excess W atom in non-crystalline Ta₃N₅, lowest-energy site per supercell, averaged over supercells | DD-PBE0 on r2SCAN geometries (remark: not checked against measurements; a learned potential made the glass; charge or spin leaves the guest in some cells; an electronic state is unsure) | transition level ε(2+/4+) measured from the VBM: 1.50 eV
HfO₂ on Al₂O₃ (both amorphous), Al atom (bonded to 5 O at 1.78 to 1.98 Å; 6.4 Å from the defect's centre; 2.1 Å into the amorphous Al2O3 from the interface) at interstitial H (charge -1; 2.3 Å into the amorphous HfO2 from the interface) in a stack | HSE06 ΔSCF (remark: atoms' shifts narrowly missed their lab check; one small model of the interface; the frozen core made Al's shifts 12% off in test molecules) | Al 2p binding energy shift relative to the average inside the defect-free amorphous Al₂O₃: 0.02 eV
polar o-Hf₀.₅Zr₀.₅O₂ co-doped on the cation sublattice with La (3.12%) and P (3.12%), at zero stress, single quasirandom Hf₁₅Zr₁₅LaPO₆₄ supercell without domain walls, tensor axes: 1 long axis, 3 along P (P = 0 in fluorite) | r2SCAN+rVV10 (remark: not checked against measurements) | piezoelectric tensor element e33: -1.35 C/m2 | piezoelectric tensor element e31: -1.61 C/m2 | piezoelectric tensor element e32: -1.44 C/m2 | piezoelectric tensor element e15: -0.15 C/m2 | piezoelectric tensor element e24: 0.69 C/m2
cubic AsB (space group F4̄3m, cubic), point defect Sb_{B}, spin state with total moment 0 μB for defect charge +2 and 1 μB for defect charge +1 | r2SCAN meta-GGA (remark: such values missed their lab check) | reorganisation energy λ for q = +2, starting at the q = +1 equilibrium geometry: 0.08 eV | HR factor, q = +2, starting at the q = +1 geometry: 2.3 | effective phonon frequency ħΩ for charge state +2 in the +2/+1 configuration coordinate diagram: 34 meV | reorganisation energy λ for q = +1, starting at the q = +2 equilibrium geometry: 0.07 eV | HR factor, q = +1, starting at the q = +2 geometry: 2.3 | effective phonon frequency ħΩ for charge state +1 in the +2/+1 configuration coordinate diagram: 32 meV
reaction Ti(CH3)(NH2)Cp2* + H* → Ti(NH2)Cp2* + CH4* on N/Ti-terminated TiN(100) | RPBE//rev-vdW-DF2 (remark: this method puts whole depositions too far uphill) | ΔE_r (each adsorbed species calculated separately): -0.82 eV
orthorhombic CoGe₂Y (space group Cmcm, orthorhombic) | r2SCAN + SOC (remark: not checked against measurements) | ρ₀λ product along a (constant mean free path approximation): 11.7 ×10⁻¹⁶ Ω m² | resistivity–mean free path product for transport along b, constant-λ approximation: 37.0 ×10⁻¹⁶ Ω m² | ρλ along the c axis at constant λ: 9.37 ×10⁻¹⁶ Ω m² | ρλ averaged over directions at constant λ: 13.7 ×10⁻¹⁶ Ω m²
uncoated rutile-phase GeO₂(110), ordered monolayer of the alcohol C4H10O (R-OH → RO* + H*, R = butyl, H* on a surface anion), 2.8 molecules per square nanometre, with 1 in the computational cell | optB88-vdW on rev-vdW-DF2 geometries (remark: this kind of calculation missed its lab check; sensitive to the slab's thickness; such changes were mostly too negative) | change in work function after coating, taken as the vacuum-level step with band bending neglected: -1.66 eV
attack by H₂O₂, with retention of its O–O bond, that ruptures the Ge–O bond of a GeH(SiH₃)₂-OH cluster representing SiGe in aqueous medium, with 3 extra water molecules treated explicitly, 1 mol L⁻¹ etchant, direct pathway involving no adduct | LC-ωPBE-D3(BJ)/SMD//B3LYP-D4 (remark: this method missed its lab check; the change with temperature is unreliable) | log10 k (Eyring, per bond, k in s⁻¹, 80 °C, 1 M etchant): -1.6
an interstitial O2 molecule in amorphous In-Ga-Zn oxide (In:Ga:Zn = 4:1:1), mean over sites beside voids | HSE06 hybrid DFT (remark: a learned potential made the glass; not checked against measurements; it may sooner change its charge at most sites; a lower hop is often missed; one hop doesn't show how mobile it is; the sites that gave a value needn't be typical) | minimum activation energy for a single O₂ diffusion jump in the 0 charge state: 1.72 eV
the reaction Ru(acac)3* → Ru(acac)2* + acac* on Ru(10-15) precovered with 5.9 Al per nm², 1.69 nm² cell, acac: acetylacetonate | optB88-vdW//rev-vdW-DF2 (remark: the same calculation in rev-vdW-DF2 missed its lab check on clean surfaces' barriers; a lower path, on which other bonds change too, may exist) | activation energy from the adsorbed reactant: 1.39 eV | apparent activation energy relative to the gas-phase reactant: -1.49 eV
cubic Y2O3 (space group Ia-3), W migration by the interstitial mechanism, path: the lowest for long-range travel, charge +2 | r2SCAN meta-GGA (remark: not checked against measurements) | diffusion energy barrier: 2.42 eV | activation volume for migration (positive when the barrier increases with pressure): 5.3 Å^3
orthorhombic Bi₂O₉SrTa₂ (space group Cmc2₁, orthorhombic), point defect Liᵢ | DD-RSH-CAM | closest lithium–oxygen distance, charge state +1: 1.76 Å
β-N₄Si₃, Ge_{Si}-Ti_{Si} complex, charge 0, atom: Ti with 4 N at 1.87 to 1.89 Å, part of the defect | HSE06 ΔSCF on r2SCAN geometries (remark: such values missed their lab check, which had only other elements) | Ti 2p XPS chemical shift vs. Ti on the Si site (q = 0): -0.05 eV
reactant complex of the gas-phase ligand exchange MoO2I2 + Al(N(CH3)2)3 → MoO2(N(CH3)2)I + Al(N(CH3)2)2I, singlet state | PW6B95-D3(BJ)//ωB97X-D3(BJ) (remark: not checked against measurements) | H − H(separated reactants) at 298 K: -126.8 kJ mol⁻¹
CH₃CH(CH₃)O/Pt(111) | rev-vdW-DF2 | d_min(O–Pt), adsorbate O to surface Pt: 2.18 Å | r(C–C) within the adsorbate: 1.52 Å | length of the C–O bond in the adsorbed state: 1.47 Å
Ga-Zn-O in the amorphous phase (Ga:Zn at. ratio 1:2), O atom (bonded to 1 Ga and 2 Zn; 3.15 Å from the defect) at interstitial H (charge +1; as a hydroxyl; nearest metals Zn at 2.4 Å, Zn at 2.5 Å, Zn at 2.6 Å, Zn at 3.2 Å and Zn at 3.2 Å) | r2SCAN meta-GGA (remark: not checked against measurements; a learned potential made the glass; without the cell's charged background, about 0.2 eV higher per unit of positive charge; with the core hole its sign may differ) | initial-state ΔBE(O 1s) vs. the O mean in the defect-free film: -0.43 eV | initial-state O 1s core-level binding energy shift relative to the same atom in the defect-free structure: -0.13 eV